First-principles data

crystal	space group	theory	remark	mixing energy relative to Cd₂SnO₄ and Cd₂SiO₄ in the Pbam structure [meV atom⁻¹]
Cd4SnSiO8	P2/m	DFT (PBEsol)	doubtful: the cell and its end members may not have kept one structure	23.50